Calculated properties

hexagonal boron nitride (0001) on a rhombohedral Bi2Te2S(0001) substrate was studied in r2SCAN+rVV10 with HSE06 band edges, where its E_v(BN) - E_v(Bi2Te2S) equals -1.27 eV and its E_c(BN) - E_c(Bi2Te2S) equals 4.02 eV.
Within r2SCAN with HSE06 band edges, a LaMn gate electrode on silica (remark: a learned potential made the glass; doubtful) is found to have a φ_Bp of 6.08 eV.
tetragonal AlGaAs2(100) [zincblende (110)] with a cubic strontium fluoride (110) overlayer was studied in r2SCAN+rVV10, where its W_sep equals 1.09 J m-2, its shortest interfacial contact distance equals 1.81 Å and its interfacial dipole equals -3.25 eV.
Within r2SCAN+rVV10, Fm-3m CaF2(110) on Pm-3m LaAlO3(110), fit 2 is found to have a W_sep of 1.04 J m-2, a shortest interfacial contact distance of 1.88 Å and an interfacial dipole of -2.16 eV.
Within r2SCAN+rVV10, W(110) on La2SiO5(−101) (X1 oxyorthosilicate structure) (remark: this method failed a lab check: a work of adhesion's change between two substrates) is found to have a W_sep of 1.31 J m-2, a work of adhesion (limited to the metal's work of cohesion) of 1.31 J m-2 and a Young contact angle θ_Y of 132 °.
Within r²SCAN, an Al0.7Si0.3ON0.43/4H-SiC stack (remark: a learned potential made the glass) is found to have an insulator mass density ρ of 2.69 g cm⁻³ and an electronic contribution to the insulator's dielectric constant of 2.88.
cubic gallium arsenide (100) on a cubic yttrium nitride (100) substrate was studied in r2SCAN+rVV10 with HSE06 band edges, where its E_v(GaAs) - E_v(YN) equals 1.10 eV and its E_c(GaAs) - E_c(YN) equals 1.34 eV.
Within r2SCAN+rVV10 with HSE06 band edges, antifluorite sodium telluride (111) on an orthorhombic CsS(010) substrate is found to have an E_v(Na2Te) - E_v(CsS) of -0.303 eV and an E_c(Na2Te) - E_c(CsS) of -0.287 eV.
τ-Co20Al3B6 was studied in r²SCAN, where its formation enthalpy equals -0.2 eV/atom.
Within r2SCAN+rVV10, rhombohedral barium hexafluorotitanate (11-20) with a monoclinic molybdenum ditelluride (001) overlayer is found to have a shortest interfacial contact distance of 3.03 Å and an interfacial dipole of -0.0459 eV.
Nb2CS2/germanium monosulfide monolayer was studied in r2SCAN+rVV10, where its unrelaxed work of separation W_sep equals 0.333 J m-2, its interfacial spacing equals 3.11 Å, its work function Φ of the contact equals 5.78 eV and its E_vac(with sheet) − E_vac(without sheet) equals -0.457 eV.
the interface between nickel(001) and tantalum nitride (10−11) (ε-TaN structure) was studied in r2SCAN+rVV10, where its W_sep equals 3.83 J m-2, its work of adhesion (limited to the metal's work of cohesion) equals 3.83 J m-2, its Young contact angle θ_Y equals 71.6 ° and its interfacial separation equals 1.41 Å.